Relaxed structures from a DFT study of interstitial H near the interface of Al2O3 on In0.5Ga0.5As(110)

They can include metastable forms and reference structures, such as a clean host or a free molecule. Learned potentials proposed many of the starting structures, and made any amorphous part.

A periodic cell (Al120As108Ga60H9In48O180, charge -1), relaxed in HSE06:
525
Lattice="11.849 12.4576 0 -11.849 12.4576 0 0.4713 -0.3127 30.4117" pbc="T T T"
As -4.201 20.43 0.104
As 1.642 4.045 0.181
As 1.661 8.14 0.204
As -4.487 8.198 0.202
As 1.653 16.471 0.235
As 1.663 20.573 0.229
As -10.217 12.316 0.321
As 1.666 12.331 0.341
As 7.816 16.547 0.444
Ga 3.112 6.085 0.504
Ga 3.112 18.514 0.535
Ga 9.059 9.916 0.634
Ga -2.729 14.228 0.648
Ga 9.084 14.314 0.623
As -4.128 16.337 0.562
Ga -2.949 6.403 0.684
Ga -2.9 9.98 0.72
As 7.815 12.167 0.825
Ga -2.874 18.461 0.795
Ga -9.116 10.192 0.887
Ga 2.769 10.199 0.867
As -4.103 12.183 0.851
Ga -9.129 14.442 0.891
Ga 2.761 14.449 0.951
H -3.308 12.199 2.145
H 8.64 12.179 2.095
In 6.196 8.049 2.347
In 0.227 4.035 2.384
In 0.295 8.131 2.438
In 0.271 16.449 2.449
In 0.277 20.542 2.448
In -5.775 8.114 2.491
In 0.199 12.246 2.515
In 6.133 16.521 2.518
In 0.181 24.717 2.506
As -1.355 1.934 2.629
As -1.393 6.116 2.57
As 4.484 6.069 2.58
As -1.385 10.143 2.644
As 4.508 10.1 2.598
In -5.794 16.446 2.586
As 4.464 18.521 2.622
As -1.366 22.589 2.626
As -7.43 10.149 2.665
In -6.002 12.288 2.723
In 5.898 12.271 2.676
As -7.441 14.426 2.669
As -1.338 14.364 2.656
As 4.512 14.447 2.658
As -1.36 18.49 2.705
As 1.706 4.019 4.594
Ga -2.802 6.085 4.642
As -4.209 8.138 4.609
As 1.761 8.114 4.618
As 7.649 8.116 4.569
Ga 9.015 10.186 4.638
As 1.774 12.266 4.633
As 1.74 16.438 4.646
As 7.683 16.454 4.631
As 1.741 20.553 4.638
Ga 3.154 6.054 4.654
Ga -8.784 10.186 4.738
Ga -2.84 10.206 4.66
Ga 3.134 10.174 4.687
As -10.139 12.275 4.657
As -4.245 12.288 4.693
As 7.629 12.281 4.668
Ga -8.81 14.383 4.733
Ga -2.833 14.354 4.667
Ga 3.113 14.378 4.726
Ga 9.021 14.362 4.654
As -4.184 16.437 4.66
Ga -2.801 18.517 4.708
Ga 3.144 18.495 4.691
As -1.47 1.907 6.734
In 0.12 3.992 6.678
As 4.476 6.047 6.735
As -1.466 6.071 6.725
In -5.788 8.13 6.708
In 0.129 8.143 6.663
In 6.073 8.119 6.674
As -1.464 10.225 6.713
In 0.155 12.285 6.696
As -1.463 14.347 6.741
In -5.78 16.429 6.74
In 0.126 16.429 6.705
In 6.08 16.439 6.717
In 0.117 20.584 6.682
As -1.477 22.664 6.709
In 0.112 24.741 6.72
As -7.384 10.209 6.772
As 4.489 10.204 6.752
In -5.806 12.298 6.794
In 6.074 12.289 6.776
As -7.408 14.373 6.78
As 4.478 14.365 6.787
As -1.465 18.505 6.779
As 4.479 18.506 6.758
As 1.681 3.988 8.79
Ga -2.832 6.064 8.803
Ga 3.068 6.055 8.769
As -4.196 8.142 8.79
As 1.706 8.139 8.754
As 7.649 8.129 8.777
Ga -8.778 10.208 8.818
Ga -2.833 10.223 8.779
Ga 3.084 10.208 8.797
Ga 9.01 10.21 8.776
As -10.152 12.285 8.808
As 1.713 12.287 8.802
Ga -8.8 14.373 8.834
Ga -2.823 14.358 8.83
Ga 3.067 14.372 8.835
Ga 9.022 14.365 8.822
As -4.198 16.427 8.83
As 1.69 16.438 8.812
As 7.656 16.438 8.811
Ga -2.835 18.509 8.838
Ga 3.067 18.511 8.787
As 1.701 20.592 8.768
As -4.207 12.296 8.857
As 7.652 12.293 8.852
As 4.46 6.053 10.807
In 6.044 8.128 10.849
In 0.114 8.152 10.833
As -1.495 10.228 10.849
As 4.462 18.515 10.819
In 0.11 20.605 10.845
As -1.499 22.679 10.845
As -1.492 1.906 10.92
In 0.109 3.978 10.895
As -1.479 6.064 10.886
In -5.805 8.134 10.86
As -7.386 10.216 10.864
As 4.467 10.213 10.852
In -5.831 12.317 10.919
In 0.126 12.293 10.89
In 6.023 12.314 10.911
In 11.966 12.291 10.896
As -7.437 14.371 10.909
As -1.49 14.361 10.933
As 4.422 14.372 10.911
In -5.818 16.42 10.889
In 0.114 16.43 10.914
In 6.034 16.426 10.871
As -1.479 18.514 10.914
Ga -2.96 10.263 12.85
Ga 8.886 10.258 12.845
Ga -2.912 6.039 12.922
Ga 3.106 6.065 12.855
As 1.742 8.147 12.879
Ga 3.148 10.212 12.94
Ga -2.911 18.492 12.944
Ga 3.108 18.524 12.867
As 1.743 20.605 12.885
As 1.742 3.996 12.953
As -4.256 8.131 12.964
As 7.59 8.125 12.957
Ga -8.704 10.213 12.952
As -10.1 12.269 12.959
As -4.317 12.329 13.042
As 1.754 12.269 12.956
As 7.532 12.327 13.037
Ga -8.755 14.366 13.018
Ga -2.886 14.359 13.011
Ga 3.099 14.365 13.02
Ga 8.958 14.36 12.993
As -4.281 16.432 13.008
As 7.569 16.435 12.988
As 1.747 16.453 12.971
In -0.039 8.155 14.788
As -1.587 10.219 14.839
In -0.034 20.608 14.796
As -1.585 22.67 14.829
In 0.034 12.245 14.92
In 11.874 12.246 14.918
As -1.387 1.942 14.986
In 0.166 4.016 15.034
As -1.517 6.023 14.953
As 4.365 6.078 14.97
As -7.339 10.249 15.042
As 4.509 10.246 15.034
As -1.381 14.396 15.011
As -1.512 18.477 14.972
As 4.369 18.54 14.977
In -5.837 8.118 15.071
In 6.008 8.113 15.062
As -7.398 14.387 15.144
As 4.451 14.384 15.146
In -5.849 16.471 15.138
In 0.172 16.471 15.056
In 5.995 16.47 15.112
In -5.669 12.356 15.347
In 6.18 12.353 15.344
Ga 2.554 6.348 16.644
Ga 2.763 9.952 16.747
Ga 2.562 18.801 16.656
Ga -9.086 9.951 16.752
Ga -2.911 10.248 16.916
Ga 8.945 10.243 16.906
As -10.155 12.24 16.947
Ga -2.876 6.011 17.022
As 1.699 12.24 16.954
Ga -9.026 14.435 17.011
Ga 2.827 14.438 17.019
As -3.941 16.256 16.994
As 7.888 16.267 16.974
Ga -2.862 18.46 17.047
As 1.073 8.213 17.056
As 1.079 20.667 17.061
As -4.273 8.067 17.198
As 7.581 8.058 17.184
As 1.469 4.172 17.309
Ga -2.253 14.19 17.333
Ga 9.567 14.214 17.294
As 1.476 16.631 17.332
As -4.042 12.402 17.425
As 7.815 12.4 17.418
O 3.544 6.704 18.237
H -8.382 9.527 18.22
H 3.479 9.524 18.203
O -1.505 10.032 18.291
H -4.72 16.335 18.292
H 7.09 16.346 18.257
O 3.545 19.153 18.254
O -1.489 22.482 18.27
O -1.112 2.864 18.441
O -1.095 15.326 18.474
O -1.92 5.586 18.832
O -8.446 13.971 18.899
O 3.399 13.971 18.907
O -1.907 18.045 18.864
O -1.353 12.99 18.978
O 10.496 12.983 18.975
Al -0.56 4.473 19.062
O -6.884 16.627 19.095
O 4.952 16.619 19.126
Al -0.55 16.932 19.111
Al -0.852 11.39 19.2
Al 11.006 11.387 19.18
Al -9.738 12.644 19.294
Al 2.109 12.645 19.302
Al 3.808 5.424 19.386
Al 3.845 8.05 19.357
Al 3.793 17.877 19.413
Al 3.839 20.499 19.374
Al -4.799 8.516 19.649
Al 7.055 8.523 19.619
O -6.596 9.131 19.569
O 5.251 9.145 19.571
Al -2.109 9.175 19.738
O -3.788 9.945 19.711
O 8.065 9.95 19.66
Al -2.095 21.633 19.724
O 0.805 23.701 19.742
O 0.798 11.241 19.756
Al -0.696 1.874 19.924
O -3.082 7.732 19.877
O -3.07 20.197 19.871
Al -0.693 14.329 19.955
Al 3.99 15.249 19.98
Al -7.837 15.252 19.959
O -5.563 11.662 20.072
O 6.276 11.665 20.062
O 1.101 1.432 20.235
O 2.778 4.205 20.19
Al -2.877 6.094 20.238
O -8.612 11.313 20.187
O 3.231 11.313 20.2
O 2.774 16.666 20.241
O 2.27 8.425 20.285
O 1.1 13.88 20.251
Al -5.62 16.581 20.345
Al -2.854 18.569 20.271
O 2.27 20.874 20.303
O 0.679 5.782 20.374
O 4.538 6.696 20.403
Al -6.946 10.679 20.351
Al 4.896 10.684 20.371
O -5.914 14.861 20.386
O 5.914 14.861 20.437
Al 6.204 16.583 20.39
O 0.674 18.233 20.433
O 4.521 19.152 20.427
O -4.524 5.468 20.511
Al 1.905 10.154 20.521
O -4.512 17.936 20.51
Al 1.907 22.607 20.505
O -0.924 3.674 20.709
O -0.574 8.614 20.668
O 10.082 10.812 20.731
Al 8.096 11.29 20.723
Al -5.523 13.239 20.738
O -0.936 16.125 20.749
O -0.56 21.074 20.671
O -1.765 10.825 20.76
Al -3.751 11.28 20.784
Al 6.305 13.231 20.759
Al 0.781 7.469 20.859
Al 0.784 19.923 20.926
O -3.797 13.079 21.1
O 8.04 13.08 21.082
Al 1.641 4.712 21.442
O -5.135 8.028 21.427
O 6.728 8.032 21.392
Al 5.893 6.445 21.539
Al 1.64 17.166 21.506
Al -5.993 6.453 21.583
O 10.65 13.734 21.64
O -8.304 14.714 21.647
Al 1.856 1.89 21.75
O -1.185 13.697 21.657
O 3.527 14.678 21.652
O -2.034 6.004 21.846
Al 1.842 14.313 21.779
O -6.468 17.09 21.83
O 5.369 17.105 21.871
O -2.041 18.474 21.894
Al -0.659 10.021 21.971
O -6.621 12.979 22.037
Al -0.657 22.472 21.956
O 1.201 10.025 22.137
O -6.853 10.267 22.1
O 4.992 10.256 22.122
O 5.217 12.937 22.058
O 1.211 22.497 22.124
Al -1.647 4.28 22.21
Al -2.829 13.949 22.233
Al 9.003 13.964 22.205
Al -1.64 16.747 22.256
O -4.08 10.577 22.418
O 7.76 10.585 22.362
O 1.125 3.297 22.468
Al 6.484 9.334 22.545
O 1.126 15.726 22.494
Al -5.377 9.342 22.578
O -3.087 15.673 22.645
O 8.733 15.69 22.592
O 2.599 5.534 22.669
O 0.557 7.151 22.679
O 0.547 19.616 22.743
O 2.556 17.985 22.761
O 1.41 13.026 22.94
O -10.437 13.059 22.909
Al -1.231 7.226 22.975
Al -0.391 12.944 23.043
Al 11.464 12.97 23.003
Al -7.01 14.532 22.969
Al 4.8 14.501 22.97
O 5.178 6.68 23.128
Al -1.226 19.677 23.064
O -1.424 8.952 23.174
O 11.004 11.344 23.22
Al -7.083 11.708 23.186
Al 4.752 11.682 23.239
O 5.116 19.149 23.159
O -1.405 21.419 23.2
Al 4.287 5.127 23.27
O -0.792 11.303 23.297
Al 4.258 17.583 23.334
O -0.721 4.471 23.683
Al 1.953 9.741 23.707
O -2.875 12.969 23.696
O 8.93 13.006 23.686
O -0.702 16.938 23.713
Al 1.992 22.24 23.688
O 2.882 8.264 23.801
Al 1.947 6.708 23.879
Al 7.956 11.495 23.908
O -5.387 14.506 23.876
O 6.435 14.503 23.856
O 2.835 20.726 23.871
Al -3.895 11.497 23.993
O -7.549 15.984 24.002
O 4.267 15.951 24.005
Al 1.894 19.155 24.02
O -8.603 11.017 24.074
O 3.197 10.969 24.115
O -5.608 11.773 24.136
O -7.758 13.311 24.13
O 4.082 13.263 24.138
Al 7.578 15.838 24.1
Al 0.461 3.092 24.247
O -5.741 8.799 24.19
O 6.163 8.791 24.165
O 6.257 11.773 24.17
Al -4.217 15.806 24.161
O -0.666 1.65 24.316
O -0.664 14.1 24.33
Al 0.466 15.526 24.256
Al 4.522 7.734 24.366
Al -9.503 13.151 24.42
Al 4.467 20.181 24.413
Al 2.338 13.092 24.468
O -1.753 6.774 24.592
Al -1.14 10.105 24.598
Al -1.128 22.637 24.566
O -4.853 17.26 24.733
O 6.882 17.267 24.662
O -1.733 19.214 24.676
O 0.709 22.411 24.831
O 2.067 2.362 24.894
O 3.57 6.113 24.855
O 0.69 9.747 24.907
O -2.978 10.348 24.949
O 8.872 10.4 24.905
O 2.067 14.763 24.932
O 3.532 18.564 24.929
Al -0.632 5.416 25.226
Al 6.003 13.212 25.243
Al -2.306 13.774 25.239
Al 9.516 13.836 25.198
Al -5.867 13.17 25.273
O 8.812 15.464 25.33
Al -0.624 17.825 25.314
O 0.89 6.475 25.358
O -2.977 15.416 25.407
Al -8.135 15.343 25.529
Al 3.704 15.326 25.546
O 0.83 18.929 25.511
O 0.229 3.924 25.811
O 0.227 16.307 25.819
Al -5.339 8.541 25.903
Al 6.56 8.576 25.886
Al -8.434 11.214 25.899
O -4.128 12.928 25.871
O 7.709 13.018 25.931
Al 3.311 11.091 25.953
O 2.038 12.312 26.01
O -9.751 12.405 25.984
O -4.361 7.052 26.067
Al -2.614 7.071 26.127
O -7.067 8.226 26.118
O 4.815 8.259 26.079
O -4.323 19.552 26.12
Al -2.569 19.493 26.215
O 4.919 11.517 26.277
O -6.84 11.663 26.275
O 5.003 14.317 26.314
O -6.83 14.367 26.311
Al 6.773 17.825 26.294
Al -5.03 17.882 26.33
O -1.062 23.004 26.329
O -1.087 10.339 26.383
Al 3.745 5.705 26.582
Al 0.753 22.709 26.638
O 2.989 4.075 26.683
O -1.662 5.704 26.726
O -9.235 9.929 26.714
Al 8.984 10.229 26.71
O 3 16.474 26.713
Al 3.667 18.169 26.681
O 2.517 9.772 26.805
Al 0.647 9.991 26.763
Al -2.888 10.128 26.77
O -1.723 13.536 26.847
O 10.103 13.97 26.84
O -1.806 17.949 26.766
O -4.731 9.862 26.884
O 7.144 9.905 26.882
O 5.32 5.58 27.046
Al 1.167 6.886 27.109
Al 8.958 15.586 27.137
Al -2.88 15.855 27.141
O 5.286 17.986 27.053
O -2.332 20.972 27.142
Al 1.323 3.764 27.185
Al 1.326 16.085 27.176
O -2.424 8.397 27.263
O 2.879 7.045 27.389
Al 1.002 19.386 27.436
O 0.531 21.152 27.419
Al 3.741 8.63 27.476
O 7.677 16.82 27.479
O 2.807 19.543 27.48
Al 3.677 21.147 27.463
O 0.289 8.325 27.573
Al -3.807 12.894 27.623
O -4.206 16.932 27.6
Al -6.051 10.841 27.662
Al 5.75 10.792 27.654
Al 7.885 12.87 27.692
O 0.956 2.099 27.78
Al 1.744 12.8 27.785
Al -10.047 12.935 27.75
O 0.914 14.414 27.777
O 0.743 5.334 27.916
O 9.057 11.568 27.941
O 0.517 24.146 27.886
O -2.829 11.44 28.003
O 0.507 11.47 27.958
Al -6.849 13.731 28.048
O 0.844 17.581 27.96
Al 4.928 13.713 28.059
Al -0.82 14.262 28.143
O -3.755 14.575 28.111
Al -0.755 1.957 28.202
O -5.484 12.441 28.245
O 3.373 13.025 28.234
O -8.432 13.1 28.243
O 8.039 14.506 28.246
O -1.417 15.916 28.189
O -1.47 3.585 28.289
Al -0.994 5.272 28.311
O 6.262 12.392 28.267
Al -0.977 21.042 28.319
O 4.759 9.618 28.445
O -7.117 9.698 28.402
Al -0.89 17.658 28.419
Al -1.206 8.28 28.594
O -0.587 19.392 28.559
Al -1.152 11.481 28.727
Al 10.731 11.62 28.691
Al -4.874 15.778 28.878
Al 6.934 15.809 28.852
O -6.403 15.068 29.018
O 5.418 15.059 29.002
O -1.344 6.639 29.331
O -1.209 22.424 29.398
O -1.28 9.821 29.476
O -1.182 13.16 29.479
O 10.695 13.273 29.465
H 4.644 5.774 29.755
H 4.661 18.201 29.801
H -1.282 17.609 30.055
